First-principles data

- amorphous SiO2 with 4.1 OH per nm², reaction O-H* + RuO4 → O-RuO3(OH)* at a full inhibitor layer of pivalic acid (bound by tBuCOOH + OH* → C5H9O2* + H2O; 2.8 per nm²), 1.45 nm² cell: optB88-vdW//r2SCAN+rVV10 (remark: not checked against measurements; one patch of a glass that a learned potential made; the slab has a lower form) E<sub>TS</sub> − E(separated reactants) 0.82 eV, activation energy E<sub>a</sub> referenced to the adsorbed state 1.50 eV, ΔE<sub>TS</sub>, inhibited minus uninhibited surface, each at its best site 0.29 eV, reaction energy to the adsorbed products, relative to the separated reactants 0.53 eV
- InGaZnO<sub>4</sub> in the amorphous phase, Ga atom (neighbours O at 1.82, 1.87 and 1.91 Å; H at 1.57 Å; nearest metal In at 2.91 Å; 1.57 Å from the defect) at interstitial H (charge -1; as H on metal; nearest metals Ga at 1.6 Å, In at 2.1 Å, In at 2.7 Å, Zn at 3.3 Å and In at 3.4 Å): HSE06 ΔSCF on r2SCAN geometries (remark: not checked against measurements; a learned potential made the glass; usually not the lowest form at this charge; without the cell's charged background, about 0.2 eV higher per unit of positive charge) Ga 2p BE shift vs. mean Ga BE of the defect-free film -0.38 eV